Simulation summary

Q: What does HSE06-D3//r²SCAN+rVV10 give for ZrCl$_{4}$ on clean β-Si$_{3}$N$_{4}$(10$\bar{1}$0) (non-dissociative adsorption, θ = 0.76 nm⁻²) (remark: not checked against measurements; the gap nearly closes, so it's sensitive to the cell and method; at best metastable, as a reacted form is lower in r2SCAN+rVV10)?
A: The adsorption energy (negative if bound) is -1.04 eV.